Computed values

crystal	system	theory	remark	IS energy referenced to the separated reactants, neutral dangling bond and gas-phase HCl [eV]
Si dangling bond back-bonded to two Si and one O near the HfSiO4/Si(001) interface	0.7 Å into the Si from interface 1, the upper (001) face of Si against HfSiO4, total charge 0, reaction: among the atoms of Si• + HCl, a step that breaks O-Hf and O-H and forms Si-H and Si-Cl	LC-ωPBE	one path at one site in one model; the start was held apart, and is no minimum; not checked against measurements	0.88